First-principles data

KAgBr2 in #123; GGA-PBEsol (remark: doubtful: the cell and its end members may not have kept one structure); ΔE_mix vs. Fm-3m AgBr and Fm-3m KBr: 105.1 meV atom⁻¹